Relaxed structures from a DFT study of these cases:
- Mo(CO)6 adsorbed on hydroxylated rutile SnO2(110), with 4.7 terminal OH and 4.7 bridging OH per nm²
- the reaction Mo(CO)6 → Mo(CO)5* + CO on hydroxylated rutile SnO2(110), with 4.7 terminal OH and 4.7 bridging OH per nm²

They can include metastable forms and reference structures, such as a clean host or a free molecule. Learned potentials proposed many of the starting structures, and made any amorphous part.

A slab (C6H24MoO114Sn48), relaxed in r2SCAN+rVV10 with the first 90 atoms held:
193
Lattice="11.7086 0 0 4.0184 10.9974 0 0 0 35" pbc="T T F"
H 0.828 0.143 6.003
H 3.453 1.976 6.006
H 6.062 3.806 6
H 8.692 5.643 6.003
H 11.317 7.475 6.007
H 13.927 9.304 6.001
O 2.922 1.295 6.444
O 5.537 3.125 6.444
O 8.164 4.962 6.444
O 10.786 6.794 6.445
O 13.402 8.622 6.445
O 4.319 10.459 6.444
H 6.565 1.755 6.693
H 9.187 3.588 6.692
H 11.807 5.422 6.694
H 2.718 7.256 6.695
H 5.341 9.089 6.694
H 7.963 10.921 6.693
O 7.095 1.01 7.107
O 9.716 2.843 7.107
O 12.337 4.676 7.109
O 3.249 6.51 7.108
O 5.871 8.343 7.108
O 8.492 10.176 7.108
O 9.669 0.12 8.24
O 12.29 1.953 8.241
O 3.202 3.786 8.242
O 5.824 5.618 8.24
O 8.445 7.452 8.241
O 11.066 9.284 8.242
Sn 2.659 1.777 8.392
Sn 5.279 3.61 8.392
Sn 7.901 5.443 8.391
Sn 10.522 7.275 8.392
Sn 13.143 9.109 8.392
Sn 4.056 10.942 8.392
Sn 8.5 1.793 8.464
Sn 11.122 3.626 8.466
Sn 2.034 5.459 8.466
Sn 4.655 7.292 8.465
Sn 7.277 9.125 8.466
Sn 9.898 10.958 8.466
O 4.719 1.633 8.638
O 7.339 3.466 8.635
O 9.961 5.299 8.638
O 12.582 7.132 8.638
O 3.494 8.965 8.635
O 6.116 10.798 8.637
O 7.262 0.776 9.745
O 9.883 2.609 9.745
O 12.504 4.442 9.746
O 3.417 6.274 9.746
O 6.038 8.107 9.745
O 8.659 9.94 9.746
O 11.658 0.071 10.449
O 2.571 1.904 10.45
O 5.192 3.738 10.449
O 7.813 5.57 10.449
O 10.434 7.403 10.45
O 13.056 9.236 10.45
Sn 1.314 0.911 11.747
O 5.114 1.058 11.712
Sn 3.936 2.744 11.747
O 7.735 2.891 11.712
Sn 6.556 4.577 11.747
O 10.356 4.724 11.713
Sn 9.178 6.41 11.747
O 12.977 6.557 11.713
Sn 11.799 8.243 11.747
O 3.89 8.39 11.713
Sn 14.42 10.076 11.748
O 6.511 10.223 11.714
Sn 7.173 0.904 11.802
Sn 9.794 2.737 11.802
Sn 12.415 4.57 11.802
Sn 3.328 6.403 11.802
Sn 5.949 8.236 11.802
Sn 8.57 10.069 11.802
O 9.226 0.759 11.857
O 11.847 2.592 11.857
O 2.76 4.425 11.858
O 5.381 6.258 11.858
O 8.002 8.091 11.858
O 10.623 9.924 11.857
O 2.657 1.782 13.054
O 5.278 3.615 13.054
O 7.899 5.448 13.054
O 10.52 7.28 13.054
O 13.141 9.114 13.054
O 4.054 10.947 13.054
O 7.122 0.976 13.848
O 9.743 2.809 13.847
O 12.366 4.642 13.847
O 3.278 6.475 13.848
O 5.899 8.307 13.848
O 8.521 10.141 13.848
O 9.641 0.164 15.042
O 12.262 1.997 15.044
O 3.177 3.831 15.045
O 5.797 5.663 15.044
O 8.417 7.495 15.045
O 11.04 9.33 15.045
Sn 11.694 0.019 15.1
Sn 2.607 1.853 15.098
Sn 5.229 3.685 15.101
Sn 7.849 5.518 15.101
Sn 10.471 7.352 15.099
Sn 13.093 9.184 15.101
Sn 5.846 0.014 15.156
O 4.667 1.699 15.189
Sn 8.466 1.845 15.153
O 7.288 3.531 15.191
Sn 11.087 3.678 15.153
O 9.908 5.364 15.19
Sn 13.709 5.512 15.155
O 12.53 7.198 15.189
Sn 4.621 7.344 15.155
O 3.443 9.03 15.19
Sn 7.241 9.177 15.154
O 6.063 10.863 15.189
O 12.454 4.514 16.448
O 8.609 10.013 16.449
O 7.212 0.854 16.455
O 9.829 2.682 16.452
O 3.366 6.351 16.455
O 5.985 8.181 16.453
O 11.601 0.143 17.157
O 2.519 1.98 17.152
O 5.146 3.812 17.16
O 7.759 5.64 17.158
O 10.383 7.479 17.154
O 13.008 9.312 17.157
O 5.061 1.12 18.255
O 7.686 2.953 18.287
O 10.307 4.786 18.255
O 12.924 6.618 18.255
O 3.841 8.451 18.28
O 6.461 10.285 18.253
Sn 1.281 0.958 18.43
Sn 3.902 2.792 18.432
Sn 6.523 4.627 18.445
Sn 9.147 6.457 18.431
Sn 11.767 8.292 18.433
Sn 14.386 10.125 18.444
Sn 7.121 0.976 18.515
Sn 9.748 2.808 18.507
Sn 12.366 4.641 18.504
Sn 3.276 6.475 18.514
Sn 5.901 8.309 18.511
Sn 8.52 10.139 18.504
O 11.824 2.632 18.649
O 9.198 0.803 18.677
O 2.735 4.466 18.657
O 5.355 6.301 18.671
O 7.978 8.128 18.653
O 10.599 9.965 18.655
O 2.68 1.748 19.785
O 5.307 3.569 19.803
O 7.94 5.403 19.797
O 10.551 7.24 19.792
O 13.17 9.071 19.796
O 4.085 10.911 19.795
H 3.208 1.016 20.218
H 5.837 2.806 20.196
H 8.476 4.657 20.202
H 11.083 6.495 20.202
H 13.698 8.319 20.206
H 4.617 10.167 20.211
O 6.807 1.437 20.465
O 9.535 3.323 20.453
O 12.108 5.119 20.454
O 2.974 6.934 20.461
O 5.673 8.831 20.452
O 8.273 10.612 20.45
H 6.236 0.758 20.857
H 11.559 4.444 20.88
H 2.4 6.263 20.86
H 5.248 8.12 20.95
H 7.723 9.941 20.882
H 9.107 2.625 20.966
O 5.782 6.12 21.897
O 3.939 1.913 22.488
C 5.79 5.299 22.69
O 8.419 2.45 23.135
C 4.601 2.631 23.078
C 7.467 2.976 23.485
Mo 5.773 3.896 24.192
C 4.08 4.787 24.94
C 6.943 5.143 25.329
O 3.137 5.278 25.356
C 5.725 2.554 25.744
O 7.594 5.832 25.964
O 5.695 1.814 26.612

A slab (C6H24MoO114Sn48), relaxed in r2SCAN+rVV10 with the first 90 atoms held:
193
Lattice="11.7086 0 0 4.0184 10.9974 0 0 0 35" pbc="T T F"
H 0.828 0.143 6.003
H 3.453 1.976 6.006
H 6.062 3.806 6
H 8.692 5.643 6.003
H 11.317 7.475 6.007
H 13.927 9.304 6.001
O 2.922 1.295 6.444
O 5.537 3.125 6.444
O 8.164 4.962 6.444
O 10.786 6.794 6.445
O 13.402 8.622 6.445
O 4.319 10.459 6.444
H 6.565 1.755 6.693
H 9.187 3.588 6.692
H 11.807 5.422 6.694
H 2.718 7.256 6.695
H 5.341 9.089 6.694
H 7.963 10.921 6.693
O 7.095 1.01 7.107
O 9.716 2.843 7.107
O 12.337 4.676 7.109
O 3.249 6.51 7.108
O 5.871 8.343 7.108
O 8.492 10.176 7.108
O 9.669 0.12 8.24
O 12.29 1.953 8.241
O 3.202 3.786 8.242
O 5.824 5.618 8.24
O 8.445 7.452 8.241
O 11.066 9.284 8.242
Sn 2.659 1.777 8.392
Sn 5.279 3.61 8.392
Sn 7.901 5.443 8.391
Sn 10.522 7.275 8.392
Sn 13.143 9.109 8.392
Sn 4.056 10.942 8.392
Sn 8.5 1.793 8.464
Sn 11.122 3.626 8.466
Sn 2.034 5.459 8.466
Sn 4.655 7.292 8.465
Sn 7.277 9.125 8.466
Sn 9.898 10.958 8.466
O 4.719 1.633 8.638
O 7.339 3.466 8.635
O 9.961 5.299 8.638
O 12.582 7.132 8.638
O 3.494 8.965 8.635
O 6.116 10.798 8.637
O 7.262 0.776 9.745
O 9.883 2.609 9.745
O 12.504 4.442 9.746
O 3.417 6.274 9.746
O 6.038 8.107 9.745
O 8.659 9.94 9.746
O 11.658 0.071 10.449
O 2.571 1.904 10.45
O 5.192 3.738 10.449
O 7.813 5.57 10.449
O 10.434 7.403 10.45
O 13.056 9.236 10.45
Sn 1.314 0.911 11.747
O 5.114 1.058 11.712
Sn 3.936 2.744 11.747
O 7.735 2.891 11.712
Sn 6.556 4.577 11.747
O 10.356 4.724 11.713
Sn 9.178 6.41 11.747
O 12.977 6.557 11.713
Sn 11.799 8.243 11.747
O 3.89 8.39 11.713
Sn 14.42 10.076 11.748
O 6.511 10.223 11.714
Sn 7.173 0.904 11.802
Sn 9.794 2.737 11.802
Sn 12.415 4.57 11.802
Sn 3.328 6.403 11.802
Sn 5.949 8.236 11.802
Sn 8.57 10.069 11.802
O 9.226 0.759 11.857
O 11.847 2.592 11.857
O 2.76 4.425 11.858
O 5.381 6.258 11.858
O 8.002 8.091 11.858
O 10.623 9.924 11.857
O 2.657 1.782 13.054
O 5.278 3.615 13.054
O 7.899 5.448 13.054
O 10.52 7.28 13.054
O 13.141 9.114 13.054
O 4.054 10.947 13.054
O 8.518 10.132 13.847
O 7.136 0.979 13.851
O 9.757 2.803 13.862
O 12.372 4.63 13.863
O 3.281 6.464 13.861
O 5.896 8.296 13.856
Sn 5.851 0.012 15.112
Sn 11.697 0.012 15.097
O 9.64 0.162 15.092
Sn 2.612 1.847 15.097
O 12.266 1.993 15.108
Sn 5.237 3.675 15.102
O 3.185 3.825 15.106
Sn 7.854 5.513 15.099
O 5.798 5.656 15.102
Sn 10.476 7.346 15.099
O 8.417 7.498 15.091
Sn 7.237 9.173 15.138
Sn 13.095 9.177 15.102
O 11.04 9.331 15.076
O 4.672 1.691 15.213
Sn 8.475 1.848 15.152
O 7.292 3.526 15.218
Sn 11.088 3.678 15.173
O 9.911 5.364 15.218
Sn 13.71 5.507 15.164
O 12.533 7.195 15.22
Sn 4.619 7.338 15.157
O 3.442 9.025 15.223
O 6.066 10.858 15.213
O 8.598 10.064 16.449
O 7.173 0.874 16.469
O 9.799 2.698 16.495
O 12.456 4.518 16.48
O 3.37 6.357 16.486
O 5.978 8.205 16.473
O 11.627 0.11 17.181
O 2.579 1.917 17.193
O 5.199 3.723 17.208
O 7.778 5.605 17.184
O 10.389 7.484 17.179
O 12.999 9.309 17.195
O 10.31 4.778 18.301
O 12.935 6.616 18.311
Sn 1.271 0.965 18.441
Sn 9.161 6.445 18.443
O 3.864 8.452 18.381
O 6.491 10.297 18.394
Sn 7.152 0.931 18.486
Sn 3.899 2.795 18.469
Sn 9.755 2.807 18.549
O 7.651 2.908 18.494
Sn 6.535 4.627 18.467
Sn 12.37 4.637 18.528
Sn 3.28 6.471 18.53
Sn 5.913 8.292 18.51
Sn 11.773 8.269 18.467
Sn 8.532 10.105 18.458
Sn 14.393 10.113 18.455
O 5.085 1.098 18.629
O 9.213 0.792 18.705
O 11.829 2.629 18.669
O 2.736 4.459 18.687
O 5.367 6.3 18.72
O 7.989 8.121 18.653
O 10.581 9.947 18.74
O 7.932 5.424 19.842
O 10.548 7.229 19.839
O 4.083 10.924 19.834
O 2.618 1.819 19.86
O 5.243 3.669 19.878
O 13.178 9.074 19.862
H 11.081 6.477 20.24
H 8.465 4.693 20.263
H 13.713 8.324 20.252
H 4.6 10.209 20.274
H 3.084 1.149 20.386
O 9.597 3.328 20.512
H 4.807 4.299 20.47
O 12.113 5.11 20.489
O 3.023 6.853 20.508
O 5.825 8.786 20.519
O 8.027 10.191 20.639
O 7.341 0.986 20.779
H 7.246 9.557 20.773
H 11.548 4.436 20.897
H 2.371 6.23 20.866
H 9.182 2.619 21.017
H 5.448 8.074 21.051
H 8.795 9.912 21.173
C 7.155 0.073 21.573
O 10.543 10.015 21.641
O 10.407 0.722 22.488
C 9.45 0.233 22.87
O 13.136 7.512 23.124
C 12.647 8.531 23.259
Mo 11.772 10.383 23.629
C 6.849 1.168 24.036
O 6.346 2.164 24.281
C 10.199 9.442 24.619
O 9.397 8.925 25.243
C 12.727 10.604 25.361
O 13.28 10.77 26.352

A slab (C6H24MoO114Sn48), relaxed in r2SCAN+rVV10 with the first 90 atoms held:
193
Lattice="11.7086 0 0 4.0184 10.9974 0 0 0 35" pbc="T T F"
H 0.828 0.143 6.003
H 3.453 1.976 6.006
H 6.062 3.806 6
H 8.692 5.643 6.003
H 11.317 7.475 6.007
H 13.927 9.304 6.001
O 2.922 1.295 6.444
O 5.537 3.125 6.444
O 8.164 4.962 6.444
O 10.786 6.794 6.445
O 13.402 8.622 6.445
O 4.319 10.459 6.444
H 6.565 1.755 6.693
H 9.187 3.588 6.692
H 11.807 5.422 6.694
H 2.718 7.256 6.695
H 5.341 9.089 6.694
H 7.963 10.921 6.693
O 7.095 1.01 7.107
O 9.716 2.843 7.107
O 12.337 4.676 7.109
O 3.249 6.51 7.108
O 5.871 8.343 7.108
O 8.492 10.176 7.108
O 9.669 0.12 8.24
O 12.29 1.953 8.241
O 3.202 3.786 8.242
O 5.824 5.618 8.24
O 8.445 7.452 8.241
O 11.066 9.284 8.242
Sn 2.659 1.777 8.392
Sn 5.279 3.61 8.392
Sn 7.901 5.443 8.391
Sn 10.522 7.275 8.392
Sn 13.143 9.109 8.392
Sn 4.056 10.942 8.392
Sn 8.5 1.793 8.464
Sn 11.122 3.626 8.466
Sn 2.034 5.459 8.466
Sn 4.655 7.292 8.465
Sn 7.277 9.125 8.466
Sn 9.898 10.958 8.466
O 4.719 1.633 8.638
O 7.339 3.466 8.635
O 9.961 5.299 8.638
O 12.582 7.132 8.638
O 3.494 8.965 8.635
O 6.116 10.798 8.637
O 7.262 0.776 9.745
O 9.883 2.609 9.745
O 12.504 4.442 9.746
O 3.417 6.274 9.746
O 6.038 8.107 9.745
O 8.659 9.94 9.746
O 11.658 0.071 10.449
O 2.571 1.904 10.45
O 5.192 3.738 10.449
O 7.813 5.57 10.449
O 10.434 7.403 10.45
O 13.056 9.236 10.45
Sn 1.314 0.911 11.747
O 5.114 1.058 11.712
Sn 3.936 2.744 11.747
O 7.735 2.891 11.712
Sn 6.556 4.577 11.747
O 10.356 4.724 11.713
Sn 9.178 6.41 11.747
O 12.977 6.557 11.713
Sn 11.799 8.243 11.747
O 3.89 8.39 11.713
Sn 14.42 10.076 11.748
O 6.511 10.223 11.714
Sn 7.173 0.904 11.802
Sn 9.794 2.737 11.802
Sn 12.415 4.57 11.802
Sn 3.328 6.403 11.802
Sn 5.949 8.236 11.802
Sn 8.57 10.069 11.802
O 9.226 0.759 11.857
O 11.847 2.592 11.857
O 2.76 4.425 11.858
O 5.381 6.258 11.858
O 8.002 8.091 11.858
O 10.623 9.924 11.857
O 2.657 1.782 13.054
O 5.278 3.615 13.054
O 7.899 5.448 13.054
O 10.52 7.28 13.054
O 13.141 9.114 13.054
O 4.054 10.947 13.054
O 7.122 0.976 13.848
O 9.743 2.809 13.847
O 12.365 4.642 13.847
O 3.277 6.475 13.847
O 5.899 8.308 13.847
O 8.52 10.141 13.848
O 9.641 0.165 15.043
O 12.263 1.998 15.043
O 3.177 3.831 15.043
O 5.796 5.663 15.043
O 8.418 7.497 15.045
O 11.039 9.329 15.043
Sn 11.694 0.02 15.099
Sn 2.608 1.853 15.1
Sn 5.229 3.685 15.102
Sn 7.849 5.519 15.099
Sn 10.471 7.352 15.1
Sn 13.092 9.184 15.101
Sn 5.845 0.012 15.155
O 4.667 1.699 15.193
Sn 8.465 1.845 15.156
O 7.287 3.531 15.19
Sn 11.087 3.679 15.152
O 9.909 5.365 15.192
Sn 13.709 5.512 15.155
O 12.53 7.197 15.189
Sn 4.621 7.344 15.152
O 3.442 9.03 15.191
Sn 7.243 9.179 15.155
O 6.064 10.864 15.188
O 12.454 4.514 16.449
O 5.988 8.178 16.449
O 7.209 0.849 16.454
O 9.832 2.684 16.45
O 3.368 6.35 16.453
O 8.609 10.016 16.455
O 11.605 0.147 17.154
O 2.522 1.981 17.155
O 5.141 3.812 17.16
O 7.759 5.645 17.155
O 10.383 7.481 17.157
O 13.001 9.311 17.157
O 6.456 10.285 18.242
O 5.066 1.119 18.284
O 7.682 2.952 18.258
O 10.31 4.785 18.262
O 12.926 6.62 18.257
O 3.842 8.453 18.269
Sn 1.281 0.962 18.432
Sn 3.903 2.793 18.44
Sn 6.525 4.627 18.44
Sn 9.146 6.456 18.43
Sn 11.765 8.293 18.441
Sn 14.387 10.125 18.435
Sn 7.126 0.975 18.512
Sn 9.744 2.809 18.507
Sn 12.368 4.641 18.504
Sn 3.278 6.476 18.512
Sn 5.9 8.31 18.503
Sn 8.515 10.141 18.514
O 9.202 0.801 18.654
O 11.822 2.636 18.662
O 2.736 4.467 18.659
O 5.358 6.303 18.671
O 7.976 8.128 18.664
O 10.592 9.965 18.672
O 2.684 1.742 19.792
O 5.308 3.577 19.799
O 7.945 5.398 19.79
O 10.553 7.226 19.796
O 13.177 9.072 19.792
O 4.081 10.914 19.79
H 3.211 0.988 20.203
H 5.835 2.835 20.219
H 8.478 4.641 20.191
H 11.094 6.473 20.191
H 13.708 8.322 20.203
H 4.614 10.169 20.204
O 12.125 5.148 20.449
O 5.66 8.838 20.447
O 6.903 1.476 20.461
O 9.468 3.29 20.453
O 3.003 6.955 20.458
O 8.182 10.588 20.461
H 7.556 9.937 20.816
H 8.918 2.614 20.876
H 11.634 4.47 20.934
H 2.461 6.275 20.884
H 5.202 8.139 20.934
H 6.482 0.759 20.954
O 10.735 9.508 21.851
O 6.65 6.682 22.215
C 10.119 8.832 22.534
C 7.562 7.086 22.771
O 10.705 5.069 23.107
C 10.154 6.023 23.41
Mo 9.126 7.713 23.953
C 8.051 9.399 24.429
O 7.446 10.336 24.672
C 10.622 8.24 25.254
C 8.244 6.693 25.496
O 11.45 8.52 25.989
O 7.765 6.134 26.369

A slab (C6H24MoO114Sn48), relaxed in r2SCAN+rVV10 with the first 90 atoms held:
193
Lattice="11.7086 0 0 4.0184 10.9974 0 0 0 35" pbc="T T F"
H 0.828 0.143 6.003
H 3.453 1.976 6.006
H 6.062 3.806 6
H 8.692 5.643 6.003
H 11.317 7.475 6.007
H 13.927 9.304 6.001
O 2.922 1.295 6.444
O 5.537 3.125 6.444
O 8.164 4.962 6.444
O 10.786 6.794 6.445
O 13.402 8.622 6.445
O 4.319 10.459 6.444
H 6.565 1.755 6.693
H 9.187 3.588 6.692
H 11.807 5.422 6.694
H 2.718 7.256 6.695
H 5.341 9.089 6.694
H 7.963 10.921 6.693
O 7.095 1.01 7.107
O 9.716 2.843 7.107
O 12.337 4.676 7.109
O 3.249 6.51 7.108
O 5.871 8.343 7.108
O 8.492 10.176 7.108
O 9.669 0.12 8.24
O 12.29 1.953 8.241
O 3.202 3.786 8.242
O 5.824 5.618 8.24
O 8.445 7.452 8.241
O 11.066 9.284 8.242
Sn 2.659 1.777 8.392
Sn 5.279 3.61 8.392
Sn 7.901 5.443 8.391
Sn 10.522 7.275 8.392
Sn 13.143 9.109 8.392
Sn 4.056 10.942 8.392
Sn 8.5 1.793 8.464
Sn 11.122 3.626 8.466
Sn 2.034 5.459 8.466
Sn 4.655 7.292 8.465
Sn 7.277 9.125 8.466
Sn 9.898 10.958 8.466
O 4.719 1.633 8.638
O 7.339 3.466 8.635
O 9.961 5.299 8.638
O 12.582 7.132 8.638
O 3.494 8.965 8.635
O 6.116 10.798 8.637
O 7.262 0.776 9.745
O 9.883 2.609 9.745
O 12.504 4.442 9.746
O 3.417 6.274 9.746
O 6.038 8.107 9.745
O 8.659 9.94 9.746
O 11.658 0.071 10.449
O 2.571 1.904 10.45
O 5.192 3.738 10.449
O 7.813 5.57 10.449
O 10.434 7.403 10.45
O 13.056 9.236 10.45
Sn 1.314 0.911 11.747
O 5.114 1.058 11.712
Sn 3.936 2.744 11.747
O 7.735 2.891 11.712
Sn 6.556 4.577 11.747
O 10.356 4.724 11.713
Sn 9.178 6.41 11.747
O 12.977 6.557 11.713
Sn 11.799 8.243 11.747
O 3.89 8.39 11.713
Sn 14.42 10.076 11.748
O 6.511 10.223 11.714
Sn 7.173 0.904 11.802
Sn 9.794 2.737 11.802
Sn 12.415 4.57 11.802
Sn 3.328 6.403 11.802
Sn 5.949 8.236 11.802
Sn 8.57 10.069 11.802
O 9.226 0.759 11.857
O 11.847 2.592 11.857
O 2.76 4.425 11.858
O 5.381 6.258 11.858
O 8.002 8.091 11.858
O 10.623 9.924 11.857
O 2.657 1.782 13.054
O 5.278 3.615 13.054
O 7.899 5.448 13.054
O 10.52 7.28 13.054
O 13.141 9.114 13.054
O 4.054 10.947 13.054
O 7.123 0.977 13.847
O 9.743 2.809 13.848
O 12.365 4.642 13.847
O 3.277 6.476 13.848
O 5.898 8.308 13.848
O 8.519 10.141 13.847
O 9.642 0.166 15.043
O 12.262 1.997 15.042
O 3.176 3.832 15.044
O 5.796 5.664 15.042
O 8.416 7.496 15.043
O 11.039 9.33 15.043
Sn 11.695 0.02 15.102
Sn 2.606 1.853 15.098
Sn 5.229 3.686 15.1
Sn 7.849 5.519 15.1
Sn 10.47 7.352 15.099
Sn 13.092 9.185 15.1
Sn 5.845 0.014 15.153
O 4.666 1.7 15.191
Sn 8.466 1.846 15.155
O 7.287 3.532 15.19
Sn 11.086 3.679 15.152
O 9.908 5.365 15.191
Sn 13.708 5.513 15.155
O 12.53 7.198 15.188
Sn 4.621 7.344 15.155
O 3.442 9.031 15.192
Sn 7.241 9.178 15.155
O 6.063 10.863 15.19
O 12.454 4.513 16.448
O 8.608 10.015 16.45
O 7.212 0.85 16.451
O 9.833 2.684 16.453
O 3.366 6.351 16.455
O 5.984 8.182 16.454
O 11.606 0.146 17.16
O 2.516 1.981 17.153
O 5.141 3.817 17.157
O 7.757 5.646 17.157
O 10.381 7.48 17.153
O 13.007 9.313 17.156
O 12.921 6.619 18.243
O 5.067 1.119 18.257
O 7.684 2.955 18.263
O 10.307 4.787 18.265
O 3.841 8.452 18.287
O 6.458 10.285 18.257
Sn 1.282 0.961 18.439
Sn 3.904 2.791 18.427
Sn 6.522 4.628 18.443
Sn 9.144 6.46 18.433
Sn 11.764 8.295 18.432
Sn 14.386 10.126 18.442
Sn 7.124 0.977 18.508
Sn 9.744 2.811 18.512
Sn 12.365 4.644 18.502
Sn 3.271 6.477 18.514
Sn 5.901 8.308 18.512
Sn 8.52 10.141 18.505
O 9.2 0.803 18.664
O 11.824 2.638 18.667
O 2.732 4.463 18.667
O 5.348 6.3 18.673
O 7.978 8.133 18.653
O 10.597 9.968 18.661
O 2.707 1.728 19.784
O 5.31 3.559 19.794
O 7.934 5.409 19.792
O 10.546 7.249 19.789
O 13.166 9.076 19.793
O 4.084 10.911 19.799
H 3.241 0.972 20.186
H 5.849 2.805 20.192
H 8.464 4.662 20.205
H 11.079 6.505 20.203
H 13.691 8.322 20.206
H 4.61 10.17 20.221
O 12.112 5.163 20.449
O 6.867 1.478 20.454
O 9.483 3.299 20.458
O 2.931 6.922 20.461
O 5.683 8.812 20.46
O 8.247 10.625 20.453
H 2.304 6.271 20.815
H 6.365 0.801 20.928
H 8.959 2.617 20.901
H 11.612 4.475 20.909
H 7.697 9.949 20.877
H 5.273 8.093 20.959
O 5.472 5.834 21.806
O 1.253 2.832 22.079
C 4.734 5.218 22.421
C 2.126 3.36 22.59
O 5.362 1.624 23.251
C 4.728 2.547 23.479
Mo 3.568 4.212 23.792
C 2.382 5.887 23.894
O 13.426 6.815 23.89
C 4.854 4.946 25.207
C 2.581 3.325 25.352
O 5.547 5.341 26.023
O 2.053 2.851 26.246

A slab (C6H24MoO114Sn48), relaxed in r2SCAN+rVV10 with the first 90 atoms held:
193
Lattice="11.7086 0 0 4.0184 10.9974 0 0 0 35" pbc="T T F"
H 0.828 0.143 6.003
H 3.453 1.976 6.006
H 6.062 3.806 6
H 8.692 5.643 6.003
H 11.317 7.475 6.007
H 13.927 9.304 6.001
O 2.922 1.295 6.444
O 5.537 3.125 6.444
O 8.164 4.962 6.444
O 10.786 6.794 6.445
O 13.402 8.622 6.445
O 4.319 10.459 6.444
H 6.565 1.755 6.693
H 9.187 3.588 6.692
H 11.807 5.422 6.694
H 2.718 7.256 6.695
H 5.341 9.089 6.694
H 7.963 10.921 6.693
O 7.095 1.01 7.107
O 9.716 2.843 7.107
O 12.337 4.676 7.109
O 3.249 6.51 7.108
O 5.871 8.343 7.108
O 8.492 10.176 7.108
O 9.669 0.12 8.24
O 12.29 1.953 8.241
O 3.202 3.786 8.242
O 5.824 5.618 8.24
O 8.445 7.452 8.241
O 11.066 9.284 8.242
Sn 2.659 1.777 8.392
Sn 5.279 3.61 8.392
Sn 7.901 5.443 8.391
Sn 10.522 7.275 8.392
Sn 13.143 9.109 8.392
Sn 4.056 10.942 8.392
Sn 8.5 1.793 8.464
Sn 11.122 3.626 8.466
Sn 2.034 5.459 8.466
Sn 4.655 7.292 8.465
Sn 7.277 9.125 8.466
Sn 9.898 10.958 8.466
O 4.719 1.633 8.638
O 7.339 3.466 8.635
O 9.961 5.299 8.638
O 12.582 7.132 8.638
O 3.494 8.965 8.635
O 6.116 10.798 8.637
O 7.262 0.776 9.745
O 9.883 2.609 9.745
O 12.504 4.442 9.746
O 3.417 6.274 9.746
O 6.038 8.107 9.745
O 8.659 9.94 9.746
O 11.658 0.071 10.449
O 2.571 1.904 10.45
O 5.192 3.738 10.449
O 7.813 5.57 10.449
O 10.434 7.403 10.45
O 13.056 9.236 10.45
Sn 1.314 0.911 11.747
O 5.114 1.058 11.712
Sn 3.936 2.744 11.747
O 7.735 2.891 11.712
Sn 6.556 4.577 11.747
O 10.356 4.724 11.713
Sn 9.178 6.41 11.747
O 12.977 6.557 11.713
Sn 11.799 8.243 11.747
O 3.89 8.39 11.713
Sn 14.42 10.076 11.748
O 6.511 10.223 11.714
Sn 7.173 0.904 11.802
Sn 9.794 2.737 11.802
Sn 12.415 4.57 11.802
Sn 3.328 6.403 11.802
Sn 5.949 8.236 11.802
Sn 8.57 10.069 11.802
O 9.226 0.759 11.857
O 11.847 2.592 11.857
O 2.76 4.425 11.858
O 5.381 6.258 11.858
O 8.002 8.091 11.858
O 10.623 9.924 11.857
O 2.657 1.782 13.054
O 5.278 3.615 13.054
O 7.899 5.448 13.054
O 10.52 7.28 13.054
O 13.141 9.114 13.054
O 4.054 10.947 13.054
O 7.123 0.976 13.848
O 9.743 2.809 13.848
O 12.366 4.642 13.848
O 3.278 6.474 13.848
O 5.899 8.308 13.848
O 8.52 10.141 13.848
O 9.642 0.166 15.043
O 12.262 1.997 15.044
O 3.175 3.831 15.046
O 5.798 5.664 15.045
O 8.418 7.497 15.044
O 11.038 9.329 15.044
Sn 11.695 0.02 15.101
Sn 2.607 1.852 15.099
Sn 5.228 3.686 15.1
Sn 7.85 5.518 15.1
Sn 10.47 7.351 15.099
Sn 13.092 9.185 15.099
Sn 5.844 0.013 15.154
O 4.666 1.699 15.191
Sn 8.466 1.847 15.155
O 7.288 3.532 15.189
Sn 11.087 3.679 15.153
O 9.909 5.364 15.191
Sn 13.708 5.512 15.156
O 12.529 7.198 15.188
Sn 4.621 7.345 15.154
O 3.443 9.031 15.189
Sn 7.242 9.178 15.155
O 6.063 10.863 15.19
O 7.209 0.852 16.451
O 9.831 2.688 16.455
O 12.45 4.514 16.452
O 3.367 6.35 16.45
O 5.987 8.183 16.453
O 8.607 10.017 16.452
O 11.606 0.148 17.159
O 2.517 1.976 17.156
O 5.143 3.811 17.155
O 7.766 5.642 17.158
O 10.38 7.475 17.155
O 13.005 9.314 17.153
O 12.926 6.618 18.245
O 5.064 1.12 18.27
O 7.681 2.952 18.268
O 10.309 4.785 18.287
O 3.841 8.454 18.265
O 6.462 10.285 18.27
Sn 1.281 0.96 18.438
Sn 3.902 2.793 18.431
Sn 6.522 4.628 18.436
Sn 9.146 6.459 18.439
Sn 11.767 8.29 18.429
Sn 14.386 10.124 18.44
Sn 7.124 0.975 18.508
Sn 9.745 2.809 18.512
Sn 12.369 4.643 18.509
Sn 3.277 6.476 18.507
Sn 5.899 8.308 18.511
Sn 8.522 10.14 18.51
O 2.737 4.466 18.649
O 9.199 0.8 18.657
O 11.822 2.637 18.675
O 5.355 6.301 18.66
O 7.976 8.132 18.663
O 10.598 9.964 18.657
O 2.688 1.744 19.795
O 5.298 3.582 19.79
O 7.927 5.412 19.795
O 10.552 7.245 19.794
O 13.17 9.064 19.783
O 4.085 10.909 19.796
H 3.219 1 20.208
H 5.824 2.85 20.221
H 8.448 4.665 20.212
H 11.087 6.506 20.21
H 13.701 8.32 20.202
H 4.613 10.162 20.211
O 6.871 1.44 20.466
O 9.442 3.243 20.465
O 12.163 5.174 20.45
O 3.005 6.952 20.454
O 5.64 8.789 20.46
O 8.269 10.624 20.46
H 8.839 2.573 20.822
H 6.327 0.758 20.888
H 2.444 6.28 20.871
H 5.118 8.106 20.904
H 7.743 9.943 20.904
H 11.752 4.485 20.988
O 9.441 0.024 22.075
O 6.848 3.958 22.451
C 9.196 0.829 22.845
C 7.558 3.327 23.086
O 11.3 3.922 23.131
C 10.414 3.33 23.547
Mo 8.835 2.254 24.286
C 7.236 1.155 24.97
O 6.346 0.544 25.337
C 10.098 1.232 25.542
C 8.551 3.646 25.768
O 10.8 0.673 26.247
O 8.403 4.417 26.596
